Computed values

| Compound | Space group | System | Method | Remark | Result |
|---|---|---|---|---|---|
| cubic PbTe₂ | Pa3̄ | p-type carriers | HSE06 + SOC | - | maximum power factor divided by relaxation time at 600 K with a Seebeck coefficient magnitude of at least 100 μV/K 6.8 ×10¹⁰ W/(m K² s); maximum power factor divided by relaxation time at 900 K with a Seebeck coefficient magnitude of at least 100 μV/K 13 ×10¹⁰ W/(m K² s) |
| rhombohedral Cd₅TeS₄ | R3m | electrons as charge carriers | r²SCAN + SOC | The undoped crystal's own electrons and holes change the coefficient by 10 μV/K or more up to 10¹⁸ per cm³ at 300 K, up to 10¹⁹ at 600 K and up to 10¹⁹ at 900 K, and the second set's often at heavier doping and lower temperature too. Those values hang on the gap, and on giving electrons and holes the same relaxation time. r2SCAN can close a real gap. HSE06 gives these bands a gap of 0.31 eV | largest ratio of power factor to scattering time at 300 K 1.3 ×10¹⁰ W/(m K² s); largest ratio of power factor to scattering time at 600 K 3.6 ×10¹⁰ W/(m K² s); largest ratio of power factor to scattering time at 900 K 6.2 ×10¹⁰ W/(m K² s) |
| orthorhombic PdP₂O₆ | Pmna | p-type carriers | HSE06 + SOC | The holes are so heavy that they may hop rather than move in bands, which the calculation assumes | largest ratio of power factor to scattering time at 300 K 13 ×10¹⁰ W/(m K² s); largest ratio of power factor to scattering time at 600 K 15 ×10¹⁰ W/(m K² s); largest ratio of power factor to scattering time at 900 K 14 ×10¹⁰ W/(m K² s) |
| cubic Ba₂HfZrS₆ | Fm3̄m | electrons as charge carriers | HSE06 + SOC | - | largest ratio of power factor to scattering time at 300 K 14 ×10¹⁰ W/(m K² s); largest ratio of power factor to scattering time at 600 K 44 ×10¹⁰ W/(m K² s); largest ratio of power factor to scattering time at 900 K 74 ×10¹⁰ W/(m K² s) |
| rhombohedral La₂O₃ | R3̄c | p-type carriers | r²SCAN + SOC | - | largest ratio of power factor to scattering time at 300 K 36 ×10¹⁰ W/(m K² s); largest ratio of power factor to scattering time at 600 K 48 ×10¹⁰ W/(m K² s); largest ratio of power factor to scattering time at 900 K 48 ×10¹⁰ W/(m K² s) |
| cubic Bi₁₂SnO₂₀ | I23 | electrons as charge carriers | r²SCAN + SOC | - | largest ratio of power factor to scattering time at 300 K 6.5 ×10¹⁰ W/(m K² s); largest ratio of power factor to scattering time at 600 K 15 ×10¹⁰ W/(m K² s); largest ratio of power factor to scattering time at 900 K 20 ×10¹⁰ W/(m K² s) |
| tetragonal AgIn₂PSe₂ | I4̄m2 | electrons as charge carriers | HSE06 + SOC | - | largest ratio of power factor to scattering time at 300 K 1.2 ×10¹⁰ W/(m K² s); largest ratio of power factor to scattering time at 600 K 3.2 ×10¹⁰ W/(m K² s); largest ratio of power factor to scattering time at 900 K 5.8 ×10¹⁰ W/(m K² s) |
| MgAgAs-type TmAuSn | - | p-type carriers | r²SCAN + SOC | The undoped crystal's own electrons and holes change the coefficient by 10 μV/K or more up to 10²⁰ per cm³ at 300 K, up to 10²⁰ at 600 K and up to 10²⁰ at 900 K, and the second set's often at heavier doping and lower temperature too. Those values, of which some even have their sign reversed, hang on the overlap, and on giving electrons and holes the same relaxation time. r2SCAN can close a real gap. In the DFT code and without spin-orbit coupling, HSE06 gives these bands a gap of 0.19 eV | largest ratio of power factor to scattering time at 300 K 3.5 ×10¹⁰ W/(m K² s); largest ratio of power factor to scattering time at 600 K 11 ×10¹⁰ W/(m K² s); largest ratio of power factor to scattering time at 900 K 24 ×10¹⁰ W/(m K² s) |
| tetragonal MgCd₃Te₄ | I4̄2m | p-type carriers | r²SCAN + SOC | - | largest ratio of power factor to scattering time at 300 K 6.4 ×10¹⁰ W/(m K² s); largest ratio of power factor to scattering time at 600 K 18 ×10¹⁰ W/(m K² s); largest ratio of power factor to scattering time at 900 K 34 ×10¹⁰ W/(m K² s) |
| cubic ZnO₂ | Pa3̄ | electrons as charge carriers | HSE06 + SOC | - | largest ratio of power factor to scattering time at 300 K 46 ×10¹⁰ W/(m K² s); largest ratio of power factor to scattering time at 600 K 69 ×10¹⁰ W/(m K² s); largest ratio of power factor to scattering time at 900 K 84 ×10¹⁰ W/(m K² s) |
| Al2O3 | Pna21 | holes | HSE06 + SOC | The holes are so heavy that they may hop rather than move in bands, which the calculation assumes | largest ratio of power factor to scattering time at 300 K 14 ×10¹⁰ W/(m K² s); largest ratio of power factor to scattering time at 600 K 15 ×10¹⁰ W/(m K² s); largest ratio of power factor to scattering time at 900 K 14 ×10¹⁰ W/(m K² s) |
| monoclinic Sr₂(CN₂)Cl₂ | C2/m | electrons as charge carriers | HSE06 + SOC | - | largest ratio of power factor to scattering time at 300 K 3.3 ×10¹⁰ W/(m K² s); largest ratio of power factor to scattering time at 600 K 13 ×10¹⁰ W/(m K² s); largest ratio of power factor to scattering time at 900 K 22 ×10¹⁰ W/(m K² s) |
| MoSeS | P-3m1 | electrons | r²SCAN + SOC | The undoped crystal's own electrons and holes change the coefficient by 10 μV/K or more up to 10¹⁹ per cm³ at 900 K, and the second set's often at heavier doping and lower temperature too. Those values hang on the gap, and on giving electrons and holes the same relaxation time. r2SCAN usually makes a gap too narrow. HSE06 gives these bands a gap of 1.26 eV | largest ratio of power factor to scattering time at 300 K 25 ×10¹⁰ W/(m K² s); largest ratio of power factor to scattering time at 600 K 62 ×10¹⁰ W/(m K² s); largest ratio of power factor to scattering time at 900 K 86 ×10¹⁰ W/(m K² s) |
| monoclinic LiBaB₃S₆ | Cc | electrons as charge carriers | r²SCAN + SOC | - | largest ratio of power factor to scattering time at 300 K 9.9 ×10¹⁰ W/(m K² s); largest ratio of power factor to scattering time at 600 K 10 ×10¹⁰ W/(m K² s); largest ratio of power factor to scattering time at 900 K 9.4 ×10¹⁰ W/(m K² s) |
| tetragonal Pt₅TlAs | P4/mmm | p-type carriers | r²SCAN + SOC | The undoped crystal's own electrons and holes change the coefficient by 10 μV/K or more up to 10²⁰ per cm³ at 300 K, up to 10²¹ at 600 K and up to 10²¹ at 900 K, and the second set's often at heavier doping and lower temperature too. Those values, of which some even have their sign reversed, hang on the overlap, and on giving electrons and holes the same relaxation time. r2SCAN can close a real gap. HSE06 gives these bands no gap | largest ratio of power factor to scattering time at 300 K 0.24 ×10¹⁰ W/(m K² s); largest ratio of power factor to scattering time at 600 K 0.52 ×10¹⁰ W/(m K² s); largest ratio of power factor to scattering time at 900 K 0.31 ×10¹⁰ W/(m K² s) |
| trigonal LaTiSbO₆ | P312 | electrons as charge carriers | r²SCAN + SOC | - | largest ratio of power factor to scattering time at 300 K 5.0 ×10¹⁰ W/(m K² s); largest ratio of power factor to scattering time at 600 K 12 ×10¹⁰ W/(m K² s); largest ratio of power factor to scattering time at 900 K 15 ×10¹⁰ W/(m K² s) |
| hexagonal LaCuSn | P6₃/mmc | electrons as charge carriers | r²SCAN + SOC | The undoped crystal's own electrons and holes change the coefficient by 10 μV/K or more up to 10²¹ per cm³ at 300 K, up to 10²¹ at 600 K and up to 10²¹ at 900 K, and the second set's often at heavier doping and lower temperature too. Those values hang on the overlap, and on giving electrons and holes the same relaxation time. r2SCAN can close a real gap. HSE06 gives these bands no gap | largest ratio of power factor to scattering time at 300 K 1.2 ×10¹⁰ W/(m K² s); largest ratio of power factor to scattering time at 600 K 6.8 ×10¹⁰ W/(m K² s); largest ratio of power factor to scattering time at 900 K 13 ×10¹⁰ W/(m K² s) |
| tetragonal In₂ZrBr₆ | P4/mnc | p-type carriers | HSE06 + SOC | - | largest ratio of power factor to scattering time at 300 K 10 ×10¹⁰ W/(m K² s); largest ratio of power factor to scattering time at 600 K 17 ×10¹⁰ W/(m K² s); largest ratio of power factor to scattering time at 900 K 21 ×10¹⁰ W/(m K² s) |
| AuP | Imma | electrons | HSE06 + SOC | - | maximum power factor divided by relaxation time at 300 K with a Seebeck coefficient magnitude of at least 100 μV/K 4.4 ×10¹⁰ W/(m K² s); maximum power factor divided by relaxation time at 600 K with a Seebeck coefficient magnitude of at least 100 μV/K 15 ×10¹⁰ W/(m K² s); maximum power factor divided by relaxation time at 900 K with a Seebeck coefficient magnitude of at least 100 μV/K 47 ×10¹⁰ W/(m K² s) |
| Li3BP2O8 | P-1 | electrons | r²SCAN + SOC | - | largest ratio of power factor to scattering time at 300 K 3.3 ×10¹⁰ W/(m K² s); largest ratio of power factor to scattering time at 600 K 9.1 ×10¹⁰ W/(m K² s); largest ratio of power factor to scattering time at 900 K 16 ×10¹⁰ W/(m K² s) |
| trigonal K₂GeF₆ | - | p-type carriers | r²SCAN + SOC | The holes are so heavy that they may hop rather than move in bands, which the calculation assumes | largest ratio of power factor to scattering time at 300 K 15 ×10¹⁰ W/(m K² s); largest ratio of power factor to scattering time at 600 K 15 ×10¹⁰ W/(m K² s); largest ratio of power factor to scattering time at 900 K 14 ×10¹⁰ W/(m K² s) |
| cubic Be₄TeO₇ | F4̄3m | electrons as charge carriers | HSE06 + SOC | - | largest ratio of power factor to scattering time at 300 K 2.4 ×10¹⁰ W/(m K² s); largest ratio of power factor to scattering time at 600 K 6.7 ×10¹⁰ W/(m K² s); largest ratio of power factor to scattering time at 900 K 12 ×10¹⁰ W/(m K² s) |
| orthorhombic Sr₂ZnAsP | Cmc2₁ | p-type carriers | HSE06 + SOC | - | maximum power factor divided by relaxation time at 300 K with a Seebeck coefficient magnitude of at least 100 μV/K 4.1 ×10¹⁰ W/(m K² s); maximum power factor divided by relaxation time at 600 K with a Seebeck coefficient magnitude of at least 100 μV/K 16 ×10¹⁰ W/(m K² s) |
| chalcopyrite ZnSiSb₂ | - | electrons as charge carriers | HSE06 + SOC | - | largest ratio of power factor to scattering time at 300 K 22 ×10¹⁰ W/(m K² s); largest ratio of power factor to scattering time at 600 K 68 ×10¹⁰ W/(m K² s); largest ratio of power factor to scattering time at 900 K 120 ×10¹⁰ W/(m K² s) |
| monoclinic Ag₂SiTe₃ | Cc | electrons as charge carriers | r²SCAN + SOC | The undoped crystal's own electrons and holes change the coefficient by 10 μV/K or more up to 10¹⁹ per cm³ at 900 K, and the second set's often at heavier doping and lower temperature too. Those values hang on the gap, and on giving electrons and holes the same relaxation time. r2SCAN usually makes a gap too narrow. HSE06 gives these bands a gap of 0.94 eV | maximum power factor divided by relaxation time at 300 K with a Seebeck coefficient magnitude of at least 100 μV/K 1.3 ×10¹⁰ W/(m K² s) |
| orthorhombic Li₃AuS₂ | Ibam | electrons as charge carriers | HSE06 + SOC | - | largest ratio of power factor to scattering time at 300 K 5.3 ×10¹⁰ W/(m K² s); largest ratio of power factor to scattering time at 600 K 15 ×10¹⁰ W/(m K² s); largest ratio of power factor to scattering time at 900 K 25 ×10¹⁰ W/(m K² s) |
| orthorhombic TlBr₂ | Pnna | electrons as charge carriers | r²SCAN + SOC | - | maximum power factor divided by relaxation time at 300 K with a Seebeck coefficient magnitude of at least 100 μV/K 3.3 ×10¹⁰ W/(m K² s) |
| BaAl2Si2O8 | P21/c | holes | HSE06 + SOC | The holes are so heavy that they may hop rather than move in bands, which the calculation assumes | largest ratio of power factor to scattering time at 300 K 2.1 ×10¹⁰ W/(m K² s); largest ratio of power factor to scattering time at 600 K 3.2 ×10¹⁰ W/(m K² s); largest ratio of power factor to scattering time at 900 K 3.5 ×10¹⁰ W/(m K² s) |
| orthorhombic LaAsS | Pnma | electrons as charge carriers | r²SCAN + SOC | The undoped crystal's own electrons and holes change the coefficient by 10 μV/K or more up to 10¹⁸ per cm³ at 300 K, up to 10¹⁹ at 600 K and up to 10²⁰ at 900 K, and the second set's often at heavier doping and lower temperature too. Those values hang on the gap, and on giving electrons and holes the same relaxation time. r2SCAN usually makes a gap too narrow. HSE06 gives these bands a gap of 0.11 eV | largest ratio of power factor to scattering time at 300 K 13 ×10¹⁰ W/(m K² s); largest ratio of power factor to scattering time at 600 K 21 ×10¹⁰ W/(m K² s); largest ratio of power factor to scattering time at 900 K 34 ×10¹⁰ W/(m K² s) |
| tetragonal Ga₄Sb₃As | I4̄2m | electrons as charge carriers | HSE06 + SOC | - | maximum power factor divided by relaxation time at 300 K with a Seebeck coefficient magnitude of at least 100 μV/K 4.2 ×10¹⁰ W/(m K² s); maximum power factor divided by relaxation time at 600 K with a Seebeck coefficient magnitude of at least 100 μV/K 17 ×10¹⁰ W/(m K² s); maximum power factor divided by relaxation time at 900 K with a Seebeck coefficient magnitude of at least 100 μV/K 52 ×10¹⁰ W/(m K² s) |
| tetragonal Cu₂InGaTe₄ | I4̄2m | p-type carriers | HSE06 + SOC | - | largest ratio of power factor to scattering time at 300 K 5.0 ×10¹⁰ W/(m K² s); largest ratio of power factor to scattering time at 600 K 15 ×10¹⁰ W/(m K² s); largest ratio of power factor to scattering time at 900 K 32 ×10¹⁰ W/(m K² s) |
| λ-PrBO₃ | - | p-type carriers | DFT-HSE06 | - | largest ratio of power factor to scattering time at 300 K 14 ×10¹⁰ W/(m K² s); largest ratio of power factor to scattering time at 600 K 31 ×10¹⁰ W/(m K² s); largest ratio of power factor to scattering time at 900 K 44 ×10¹⁰ W/(m K² s) |